AlAs (F-43m) with Ge on 3.12% of the Al sites (6.8×10²⁰ cm⁻³), periodic array of neutral dopants, at the undoped r2SCAN lattice, no spin-orbit coupling by HSE06 on r2SCAN geometries (remark: not checked against measurements) → mean energy of the minority-spin Ge s level in the conduction band (above the valence band edge) 2.25 eV, bottom of the minority-spin Ge s level in the conduction band (above the valence band edge) 2.25 eV, top of the minority-spin Ge s level in the conduction band (above the valence band edge) 2.25 eV, filling of the minority-spin Ge s level in the conduction band 0.0 %, share on Ge of the minority-spin Ge s level in the conduction band 28 %